DFT results

| Crystal | Space group | System | Functional | Remark | Result |
|---|---|---|---|---|---|
| Hf7ZrC8 | P4/mmm, no. 123 | S_C defect (site 1 of 4), 12.5% S | PBE | - | D(E) averaged from about 0.4 eV below to about 0.4 eV above E_F 0.195 states/eV per atom |
| Mo6InAs | Pm-3 | Hg substituting for In, 1 in 4 | PBEsol | - | D(E) averaged from about 0.4 eV below to about 0.4 eV above E_F 0.524 states/eV per atom |
| Zr2Ti3N5 | R-3m, no. 166 | - | r2SCAN | - | D(E) averaged from about 0.4 eV below to about 0.4 eV above E_F 0.382 states/eV per atom |
| Fe3Co2Ni3 | P-4m2, no. 115 | - | PBEsol | - | D(E) averaged from about 0.4 eV below to about 0.4 eV above E_F 0.885 states/eV per atom; electron spin polarization in an energy window around E_F -48.73 %; largest local spin magnetic moment μ_spin 2.633 μB |
| Ru3Rh | P-6m2, no. 187 | under -0.5% of biaxial strain in the (0001) plane | r2SCAN | - | D(E) averaged from about 0.4 eV below to about 0.4 eV above E_F 0.878 states/eV per atom |
| CoNi3Si8 | C2/m, no. 12 | - | LDA | - | D(E) averaged from about 0.4 eV below to about 0.4 eV above E_F 0.213 states/eV per atom |
| Hf4C3N | Pm-3m | - | PBE | doubtful | D(E) averaged from about 0.4 eV below to about 0.4 eV above E_F 0.175 states/eV per atom |
| Ta3Hf5Si8 | Pmm2, no. 25 | - | r2SCAN | - | D(E) averaged from about 0.4 eV below to about 0.4 eV above E_F 0.450 states/eV per atom |
| ZrTiN2 | R-3m, no. 166 | N_i× defect, 28-atom cell | optB88-vdW | - | D(E) averaged from about 0.4 eV below to about 0.4 eV above E_F 0.350 states/eV per atom |
| Pt3S2Se4 | P3m1 | Sb substituting for S (site 1 of 2), 1 in 8 | rev-vdW-DF2 | - | D(E) averaged from about 0.4 eV below to about 0.4 eV above E_F 0.248 states/eV per atom |
| (11-20) InBi surface | P6_3/mmc, no. 194 | 4.3 Å film | PBE | doubtful | D(E) averaged from about 0.4 eV below to about 0.4 eV above E_F 0.721 states/eV per atom |
| W3MoSi8 | Cmmm, no. 65 | Mo_W× defect (site 1 of 2), 36-atom cell | r2SCAN | - | D(E) averaged from about 0.4 eV below to about 0.4 eV above E_F 0.096 states/eV per atom |